DFT results

pristine hexagonal La2O3(0001), C atom (bonded to H and 2 O, and to O of the surface) of intact adsorbed HCOOH, surface coverage 0.83 nm⁻² by r2SCAN ΔSCF on r2SCAN+rVV10 geometries (remark: not checked against measurements; at best metastable, as a reacted form is lower; a bond of the surface opens) => initial-state contribution to the C 1s core-level shift relative to C bonded to H and 2 O in gaseous HCOOH -0.33 eV
OH-terminated m-HfO2(001) (7.6 bridging OH nm⁻²), C atom (in C3H9Si; bonded to 3 H and Si; one of 3 alike) of the adsorbed product of the step O-H* + SiMe3(NMe2) → O-SiMe3* + HNMe2, surface coverage 0.95 nm⁻² by r2SCAN ΔSCF on r2SCAN+rVV10 geometries (remark: not checked against measurements; the product may have lower forms) => initial-state term of the carbon 1s core-level shift (CLS), taking carbon bonded to 3 H and Si in an isolated (CH₃)₃SiN(CH₃)₂ molecule as zero 0.28 eV
TiN(111), with a full layer of NH in the places of the next N, C atom (bonded to H, O and 2 C) of intact adsorbed AlMe2(OiPr), coverage 1.08 per nm² by r2SCAN ΔSCF on r2SCAN+rVV10 geometries (remark: not checked against measurements; an idealized termination) => initial-state part of the C 1s shift (relative to C bonded to H, O and 2 C in gaseous AlMe2(OiPr), after adding the adsorbate-free surface's work function) -1.18 eV
buckled-dimer Si0.5Ge0.5(100)p(2×2) surface without adsorbates, C atom (bonded to H and 2 C; C-C 1.38 to 1.43 Å) of intact adsorbed Ru(EtCp)2, surface coverage 0.82 nm⁻² by r2SCAN ΔSCF on r2SCAN+rVV10 geometries (remark: not checked against measurements; one random arrangement of the alloy; partly dissociated, with a bond stretched by over 18%) => initial-state part of the C 1s shift (relative to C bonded to H, 2 C and Ru in gaseous Ru(EtCp)2, 1.43, 1.43 and 2.18 Å from its heavy neighbours) 1.08 eV